Simulation summary

With PET-OMat-S (machine-learned potential), we obtain for Ta<sub>2</sub>NbGa<sub>2</sub> [P4/mbm, #127] an E<sub>form</sub> of -0.27 eV atom⁻¹. With r²SCAN, we obtain for MgIrSn2 [Cmcm] an E<sub>form</sub> of -0.36 eV atom⁻¹.